- rhombohedral RbSmTe₂ in R-3m: r²SCAN+rVV10 shifted to the HSE06 gap n_∞ 2.47, electronic dielectric constant 6.12, index of refraction at 589 nm 2.78, Δn(λ → ∞) 0.162, Δn at 589 nm 0.296, direct absorption onset at α = 1 μm⁻¹ 2.77 eV
- monoclinic Rb₂BaP₂O₆ in C2/m: r²SCAN with spin–orbit coupling magnitude of the valence-band spin splitting 0.00 meV, spin-splitting parameter α of the valence band 0.00 eV Å, spin splitting Δ_CB 0.00 meV, conduction band spin splitting parameter α_c 0.00 eV Å
- hexagonal SrAg₂Zn₃ in P6/mmm: r2SCAN meta-GGA ρλ along the worst axis 12.0 ×10⁻¹⁶ Ω m²
- CoSbSe in P2/m: r2SCAN meta-GGA formation energy -0.18 eV atom⁻¹
- Pd2AuO4 in I41/a: r2SCAN meta-GGA elastic stiffness constant C16 8.0 GPa
- trigonal Ca₂RhZn₆ in P-3m1: r2SCAN meta-GGA V/N 17.9 Å³ per atom
- LaAg5Cl8 in I-4: r²SCAN shifted to the HSE06 gap refractive index at 589 nm (E ⊥ c) 2.03, refractive index at 589 nm for light polarized along c 2.05
- Na2SnH2F8 in C2/m: r²SCAN shifted to the HSE06 gap refractive index along the b axis at 589 nm 1.38, n (λ = 589 nm, E at 40° to c) 1.38, refractive index at 589 nm in a direction 16° from the a axis 1.41
- RbAg2Sc3Te6 in C2/m: r²SCAN+rVV10 rubidium electric field gradient (V_zz) -3.08 ×10²¹ V/m², EFG asymmetry parameter η at the Rb site 0.44, Rb quadrupolar coupling magnitude 9.93 MHz, highest nuclear quadrupole resonance frequency of rubidium 5.12 MHz, silver electric field gradient (V_zz) -3.33 ×10²¹ V/m², EFG asymmetry parameter η at the Ag site 0.08
- hexagonal SrCuAu in P-6m2: r2SCAN meta-GGA bare intraband plasma frequency ħω_p 5.13 eV, smallest eigenvalue of the unscreened plasma frequency tensor 4.08 eV, lowest volume plasmon energy E_p 7.73 eV, plasmonic quality factor −ε_1/ε_2 at 633 nm 0.37, solar absorptance α_s (opaque) 42 %, T_lum (film thickness 10 nm) 42 %
- monoclinic GaPSe₄ in P2₁/c: r²SCAN+rVV10 linear pressure coefficient of E_g -219 meV/GPa, computed bandgap volume deformation potential α_V 3.46 eV, computed derivative of the smallest direct gap with respect to ln V 4.11 eV, K 15.8 GPa
- NaHgAuSe2 in Pccm: r²SCAN+rVV10 computed band gap E_g 1.49 eV